Computed values

compound; system; functional; remark; stable charge state at the Si VBM [e]; stable defect charge at the n-type limit of the Si gap (E_F = E_CBM) [e]
H interstitial near the Si(001) interface with SiO2; depth of 0.4 Å in amorphous SiO2 from interface 1, 1 O neighbor(s) in charge state +1, 1 Si neighbor(s) in charge state -1; TASK; "one site in one model; shallow levels aren't counted; its rebonding leaves an atom further out short of a bond"; 1; -1
O-vacancy defect near the interface between HfSiO4 and Si(001); defect 4.0 Å deep in amorphous HfSiO4 from its interface (no. 1) with the top surface of (001)-oriented Si, at a site with bonds to 2 Hf and 1 Si; DFT-HSE06; "one site in one model; shallow levels aren't counted; includes a wider rearrangement of the stack; a nearby site is lower; a lower state of another sort isn't counted; the defect moves or rebonds away from this site; a lower structure may be missing"; 2; 0.00